MoSi3C4 (space group Pmm2), ordered variant in Pmm2 / GGA-PBEsol / mean atomic volume: 11.0 Å^3/atom
CoAg2CuSn4 (space group P3m1) / PET-OMat-S (machine-learned potential) / K_0: 70 GPa